Computed values

ordered In0.6Ga0.4As0.2Sb0.8 (R3m) by PET-MAD-S 1.6 (machine-learned potential) (remark: without LO-TO splitting) -> highest phonon wavenumber at q = 0 (without LO–TO splitting) 243 cm^-1
double perovskite TaScBa2O6 (Fm-3m) by hybrid DFT (HSE06) (remark: without LO-TO splitting) -> highest phonon wavenumber at q = 0 (without LO–TO splitting) 826 cm^-1
SnInAg10 (C2/m) by DFT (r2SCAN) (remark: without LO-TO splitting) -> highest phonon wavenumber at q = 0 (without LO–TO splitting) 158 cm^-1
Nb5TaAs2P4 (Imm2), -3% biaxial strain in the (001) plane, other dimensions held by PET-OMAD-S (machine-learned potential) (remark: without LO-TO splitting) -> highest phonon wavenumber at q = 0 (without LO–TO splitting) 423 cm^-1
ordered AgBiS1.5Se0.5 (C2) by PET-MAD-S 1.6 (machine-learned potential) (remark: without LO-TO splitting) -> highest phonon wavenumber at q = 0 (without LO–TO splitting) 259 cm^-1
ordered Mg0.5Hg0.5Se (P3m1), on the lattice of MgHgS2 by hybrid DFT (HSE06) (remark: without LO-TO splitting) -> highest phonon wavenumber at q = 0 (without LO–TO splitting) 347 cm^-1
SnPbO3 (R-3c) by DFT (r2SCAN) (remark: without LO-TO splitting) -> highest phonon wavenumber at q = 0 (without LO–TO splitting) 746 cm^-1
Sr2SeH2 (I4/mmm) by r2SCAN+D3(BJ) (remark: without LO-TO splitting) -> highest phonon wavenumber at q = 0 (without LO–TO splitting) 974 cm^-1
PtHf2Se3Te3 (Cm) by rVV10 (remark: without LO-TO splitting) -> highest phonon wavenumber at q = 0 (without LO–TO splitting) 202 cm^-1
BiIn (P4/nmm), +0.75% shear strain between [100] and [001] by PET-OMat-S (machine-learned potential) (remark: without LO-TO splitting) -> highest phonon wavenumber at q = 0 (without LO–TO splitting) 129 cm^-1
ReB2-type RuB2 by DFT (PBEsol) (remark: without LO-TO splitting) -> highest phonon wavenumber at q = 0 (without LO–TO splitting) 696 cm^-1
ordered In2.5Ga0.5PBi2 (C2) by DFT (PBEsol) (remark: without LO-TO splitting) -> highest phonon wavenumber at q = 0 (without LO–TO splitting) 294 cm^-1
AgIr2In3 (P4/mmm), on the lattice of Cd3Ir2Ag by DFT (PBEsol) (remark: without LO-TO splitting) -> highest phonon wavenumber at q = 0 (without LO–TO splitting) 188 cm^-1
Au2InGaS4 (I-4), on the lattice of Ag2InGaS4 by DFT (r2SCAN) (remark: without LO-TO splitting) -> highest phonon wavenumber at q = 0 (without LO–TO splitting) 328 cm^-1
ZrGe2 (P6_222) by SevenNet-0 (machine-learned potential) (remark: without LO-TO splitting) -> highest phonon wavenumber at q = 0 (without LO–TO splitting) 194 cm^-1
FeIrSrB2 (I-4m2) by SevenNet-l3i5 (machine-learned potential) (remark: without LO-TO splitting) -> highest phonon wavenumber at q = 0 (without LO–TO splitting) 587 cm^-1
AlSb3S2Se4 (Cm) by PET-MAD-S 1.6 (machine-learned potential) (remark: without LO-TO splitting) -> highest phonon wavenumber at q = 0 (without LO–TO splitting) 470 cm^-1
PbTl2HgCl4 (C2/m), -3% biaxial strain in the (100) plane, other dimensions held by DFT (r2SCAN) (remark: without LO-TO splitting) -> highest phonon wavenumber at q = 0 (without LO–TO splitting) 210 cm^-1
ordered Cs0.5Rb0.5MgSb (P4mm) by DFT (PBEsol) (remark: without LO-TO splitting) -> highest phonon wavenumber at q = 0 (without LO–TO splitting) 255 cm^-1
Hf2GeN (P63/mmc) by DFT (PBEsol) (remark: without LO-TO splitting) -> highest phonon wavenumber at q = 0 (without LO–TO splitting) 546 cm^-1
TaAlO4 (C2/c) by DFT (PBEsol) (remark: without LO-TO splitting) -> highest phonon wavenumber at q = 0 (without LO–TO splitting) 801 cm^-1
Al2CO (R-3m) by PET-OMat-S (machine-learned potential) (remark: without LO-TO splitting) -> highest phonon wavenumber at q = 0 (without LO–TO splitting) 735 cm^-1
L12 Ni3Ti by GAM (remark: without LO-TO splitting) -> highest phonon wavenumber at q = 0 (without LO–TO splitting) 288 cm^-1
Al2InNP2 (Imm2) by DFT (PBEsol) (remark: without LO-TO splitting) -> highest phonon wavenumber at q = 0 (without LO–TO splitting) 708 cm^-1